Computed values

With LDA, we obtain for an Y5Bi4Se(110) slab [I4/m] (thickness t = 6.9 Å) an electron work function of 3.8 eV.